- amorphous SiO2 with 4.1 OH per nm², carrying the product of Mo(CO)6 → Mo(CO)5* + CO, H2 adsorbed, 1.45 nm² cell: r²SCAN+rVV10 (remark: not checked against measurements; one patch of a glass that a learned potential made; the slab has a lower form) molecular adsorption energy (negative if bound) -0.07 eV
- amorphous InGaZnO4 of low density (4.75 g/cm³), Zn atom (bonded to 4 O; 3.54 Å from the defect) at interstitial H (charge +1; as a hydroxyl; nearest metals Ga at 2.4 Å, In at 2.7 Å, Ga at 3.3 Å, Zn at 3.5 Å and Ga at 3.7 Å): LAK on r²SCAN geometries (remark: such values missed their lab check; a learned potential made the glass) quadrupole coupling C_Q of ⁶⁷Zn 31.2 MHz
- ionizing collision of an electron with a free VF molecule yielding V + F⁺ + 2e: CCSD(T)//ωB97X-D3(BJ) (remark: not checked against measurements; a ground state's spin is unsure) thermochemical threshold energy at 0 K 22.89 eV
- a single Cu adatom on W(110) with Pt in a quarter of its top layer: r²SCAN+rVV10 (remark: the added element's arrangement is assumed) distance to the nearest Pt atom (at the easiest hop's saddle) 2.44 Å, height above the clean surface's outermost atom (at the easiest hop's saddle) 1.92 Å, Bader charge (at the easiest hop's saddle) -0.01 e, magnitude of its Hirshfeld spin moment (at the easiest hop's saddle) 0.00 μB